Simulation summary

Compound	System	Theory	Remark	Result
amorphous ternary oxide containing indium and gallium in a mole ratio of 2 to 1	In atom (bonded to 6 O at 2.09 to 2.28 Å), defect-free, quenched sample 3	LAK on r2SCAN geometries	such values missed their lab check, which had only other elements; a learned potential made the glass	¹¹⁵In NMR quadrupolar coupling parameter C_Q 131 MHz
amorphous In-Zn oxide (In:Zn = 2:1)	In atom (bonded to 6 O at 2.11 to 2.40 Å), defect-free, quenched sample 7	r2SCAN with semicore states	such values missed their lab check, which had only other elements; a learned potential made the glass	¹¹⁵In NMR quadrupolar coupling parameter C_Q -148 MHz
amorphous In-Ga-Zn oxide (In:Ga:Zn = 3:2:1)	In atom (bonded to 6 O; 3.84 Å from the defect) at an O vacancy holding one H (charge +1; as H on metal; the missing O was bonded to 1 In and 2 Ga; nearest metals Ga at 1.7 Å, Ga at 2.1 Å, In at 2.5 Å, Ga at 3.0 Å and Zn at 3.6 Å)	DFT-r2SCAN	such values missed their lab check, which had only other elements; a learned potential made the glass	¹¹⁵In NMR quadrupolar coupling parameter C_Q 125 MHz; quadrupole asymmetry parameter η 0.34
amorphous ternary oxide containing indium and zinc in a mole ratio of 5 to 1	In atom (bonded to 6 O and 1 H; to 6 O without the defect; 2.28 Å from the defect) at an O vacancy holding two H (charge 0; as two H on metals; the missing O was bonded to 2 In and 1 Zn; nearest metals Zn at 1.9 Å, In at 2.2 Å, In at 2.4 Å, Zn at 3.2 Å and In at 3.4 Å)	HSE06 on r2SCAN geometries	such values missed their lab check, which had only other elements; a learned potential made the glass; the structure isn't a minimum in HSE06	¹¹⁵In NMR quadrupolar coupling parameter C_Q -299 MHz
In-Ga-Zn oxide (amorphous, 2:1:3 metal atomic ratio)	In atom (neighbours O at 2.05, 2.11, 2.13, 2.18 and 2.23 Å; nearest metal Zn at 3.22 Å; 2.33 Å from the defect) at an O vacancy (charge +2; the missing O was bonded to 3 In and 1 Ga; nearest metals In at 2.2 Å, In at 2.3 Å, In at 2.5 Å, Ga at 2.6 Å and Ga at 3.1 Å)	LAK on r2SCAN geometries	such values missed their lab check, which had only other elements; a learned potential made the glass	¹¹⁵In NMR quadrupolar coupling parameter C_Q 187 MHz; quadrupole asymmetry parameter η 0.34
amorphous In-Ga-Zn oxide (In:Ga:Zn = 4:1:1)	In atom (bonded to 6 O; 3.80 Å from the defect) at an O vacancy with one H 2.9 Å away (charge -1; as H on metal; the missing O was bonded to 3 In and 1 Zn; the metals nearest to the vacant site are In at 1.9 Å, In at 2.1 Å, Zn at 2.2 Å, In at 2.2 Å and In at 3.6 Å)	HSE06 on r2SCAN geometries	such values missed their lab check, which had only other elements; a learned potential made the glass; it may ionize in a larger cell; metals trap two of the electrons, and in HSE06 such forms are almost never as stable as charge +1	¹¹⁵In NMR quadrupolar coupling parameter C_Q 377 MHz
amorphous ternary oxide containing indium and gallium in a mole ratio of 1 to 1	In atom (bonded to 5 O at 2.02 to 2.27 Å), defect-free, quenched sample 6	LAK on r2SCAN geometries	such values missed their lab check, which had only other elements; a learned potential made the glass	¹¹⁵In NMR quadrupolar coupling parameter C_Q 269 MHz
amorphous ternary oxide containing indium and zinc in a mole ratio of 1 to 2	In atom (bonded to 5 O at 2.08 to 2.20 Å), defect-free, quenched sample 6	LAK on r2SCAN geometries	such values missed their lab check, which had only other elements; a learned potential made the glass; the sign means little, as η is near 1	¹¹⁵In NMR quadrupolar coupling parameter C_Q 178 MHz